α-cristobalite SiO2(101) with 4.9 single silanols per nm², band of the symmetric C-H stretch of CH3 bonded to O (3 modes per cell) at the reacting site after the step O-H* + Si(nPr)(OMe)3 → O-Si(OMe)3* + C3H8, 1.6 nm² cell
functional: r2SCAN+rVV10
remark: such values missed their lab check in r2SCAN+rVV10; the product may have lower forms
harmonic wavenumber (intensity-weighted mean): 3015 cm-1
anharmonic wavenumber (Morse estimate): 2886 cm-1
harmonic wavenumber with D in place of H: 2160 cm-1